DFT results

With DFT-r2SCAN, we obtain for Nd3NbO7 (Pnma) a mean onsite force constant of the neodymium atoms of 208 N/m, a mean onsite force constant of the niobium atoms of 469 N/m and a mean onsite force constant of the oxygen atoms of 174 N/m.